Computed values

Crystal & System & Functional & Remark & Segregation energy from a substitutional site in bulk NiSi2 (negative if bound) (most stable site) [eV] \\
\hline
Ni substituting Si at the Σ3 (111)[1-10] symmetric tilt GB in Fm3̄m fluorite NiSi$_{2}$ & antisite areal density 1/0.88 nm⁻² & DFT (PBEsol) & not checked against measurements & 1.29 \\